Calculated properties

Compound; Space group; Method; Remark; Lowest optical phonon frequency at Γ (imaginary shown as negative) [1/cm]
tetragonal MnZrGe; I4/mmm; DFT (PBEsol); -; 118.4
rhombohedral GaNiF6; R-3; DFT (PBEsol); doubtful; -94.59
tetragonal Cu2RuTa; I4/mmm; PET-MAD-S 1.6 (machine-learned potential); -; 132.6
tetragonal Ru5V4Sc; P4/mmm; DFT (PBEsol); -; 70.14
hexagonal Al3AuLa3Si2; P-62m; DFT (PBEsol); -; 54.53
orthorhombic MoV2Ge6; C222; MACE-MPA-0 (machine-learned potential); -; 112.8
rhombohedral HfSc4N4; R-3m; DFT (PBEsol); -; 101.6
Fe5Co6Si; Immm; DFT (PBEsol); -; 117.4
cubic AlCuIrHf; F-43m; PET-OMAD-S (machine-learned potential); -; 96.78
tetragonal Ga2Zr2Hf; P4/mbm; SevenNet-l3i5 (machine-learned potential); -; 55.04
YScSn; P4/nmm; DFT (PBEsol); -; 74.55
orthorhombic AlRu3Sc2; Cmmm; PET-MAD-S 1.6 (machine-learned potential); -; 107.0